r²SCAN gives V2PdSi2 [No. 127] (-2.25% (001) biaxial strain, out-of-plane dimension fixed) a D(E) averaged from about 0.2 eV below to about 0.2 eV above EF of 0.796 states/eV per atom and an average of the two in-plane principal stresses (tension taken as positive) of -12.01 GPa. EV93 predicts that Mn2CoPd9 [I4/mmm] (I4/mmm order with 56% unlike pairs) has a magnetization M of 1.03 μB/atom. MACE-MPA-0 (machine-learned potential) gives Ta3Cr4 [No. 139] a formation energy per atom of 0.01 eV per atom. r²SCAN gives U2CoC2 [No. 139] a calculated VBM–CBM gap of 0.00 eV. EAM (force field) predicts that TiCo4Al3 [No. 139] has a C11 of 180.7 GPa, a C12 of 45.61 GPa, a C13 of 119.2 GPa, a C33 of 129.1 GPa and a C44 of 63.47 GPa. HSE gives NaBiW2S8 [No. 12] an average distance from the S site to the atoms in its nearest-neighbour shell of 2.391 Å. r²SCAN predicts that BaLiBi [No. 194] has a volume per atom of 33.5 Å³/atom. PET-OMAD-S+D3(BJ) (machine-learned potential) predicts that Mg3Zn3Se4Te2 [P3m1] has a volume per atom of 25.3 Å³/atom.